Calculated properties

At the DFT (r2SCAN) level, PtNb (No. 129) (using the WPt cell parameters) shows a basal-plane ρe-ph at room temperature of 9.472 uOhm cm, a c-axis ρe-ph at room temperature of 16.63 uOhm cm, an electron-phonon mass enhancement parameter λ of 0.360 and an electron mean free path at room temperature of 9.976 nm.
According to DFT (LDA), AgC2SeSO6F6 (No. 1) has a density of electronic states g(E) within roughly 0.4 eV on either side of the Fermi level of 0.153 states/eV per atom.
At the DFT (r2SCAN) level, CuAl2-type Zr2Ni shows a density of electronic states g(E) within roughly 0.4 eV on either side of the Fermi level of 1.064 states/eV per atom and a frequency of the highest optical mode at Γ in the computed cell of 207.8 cm-1.
According to HISS, Ga3In3SSe5 (No. 8) has a computed direct band gap of 1.871 eV.
At the DFT (r2SCAN) level, Ca3SiO5 (No. 215) shows a frequency of the lowest Γ-point optical mode (negative values denote imaginary frequencies) of 142.4 cm-1, a mean electronic dielectric constant ε∞ of 3.112, a n∞ (orientational average) of 1.764 and an optical birefringence (extraordinary minus ordinary) of 0.000. Measurements on Ca3SiO5 (alite) find a refractive index of 1.718 (at 589 nm). Measurements on Ca3SiO5 (hatrurite, R3m) find a size of the birefringence of 0.006 (at 589 nm, approximate value, natural mineral).
According to r2SCAN+D3(BJ)-ATM, Bi3AsS3Te3 (No. 6) (using the Bi3SbS3Te3 cell parameters) has a computed direct band gap of 0.615 eV.
According to rVV10, HfTiSe2Te2 (Pm) (+0.5% biaxial strain in the (100) plane) has a frequency of the lowest Γ-point optical mode (negative values denote imaginary frequencies) of 60.38 cm-1.
At the DFT (r2SCAN) level, AuLuGe (No. 186) (-1% uniaxial strain parallel to [1-100]) (remark: doubtful: the average over energy may be far from the value at the Fermi level itself, and can even change the other way) shows a density of electronic states g(E) within roughly 0.2 eV on either side of the Fermi level of 0.189 states/eV per atom.